{"formula": "MoOCl4 + HBr → MoOBrCl3 + HCl protolysis transition state in the gas phase", "case": "reaction path with 2S+1 = 1", "xc": "ωB97X-D3(BJ)", "length of the developing hydrogen–chlorine bond [Å]": 1.48, "Mayer's bond order for the nascent hydrogen-chlorine bond": 0.54}
{"formula": "reactant complex of the protolysis reaction CoCl2 + CH3CH(CH3)OH → Co(CH3CH(CH3)O)Cl + HCl in the gas phase", "case": "multiplicity = 4", "xc": "ωB97X-D3(BJ)", "distance between the H and Cl atoms that become bonded in the reaction [Å]": 2.91, "MBO(H–Cl) for the bond formed during the reaction": 0.03}
{"formula": "the reactant complex of the gas-phase protolysis MoCp2Cl2 + HCOOH → Mo(HCOO)Cp2Cl + HCl", "case": "singlet", "xc": "ωB97X-D3(BJ)", "distance between the H and Cl atoms that become bonded in the reaction [Å]": 2.08, "MBO(H–Cl) for the bond formed during the reaction": 0.18}